Simulation summary

## rutile SnO2 (P42/mnm), Mo on Sn's site, charge +1, spin 1/2, about D2h symmetry, nucleus: Mo with 6 O at 1.94 to 1.99 Å, part of the defect and with the most spin
PBEsol on HSE06 geometries results
remark: not checked against measurements; the sign means little, as η is near 1
⁹⁵Mo quadrupolar coupling constant C_Q: -3.21 MHz

## corundum (Al2O3), Mo substitutional on Al, charge -1, spin 1, about C3 symmetry, nucleus: Mo with 6 O at 2.10 to 2.12 Å, part of the defect and with the most spin
r²SCAN on HSE06 geometries results
remark: not checked against measurements
⁹⁵Mo quadrupolar coupling constant C_Q: 6.78 MHz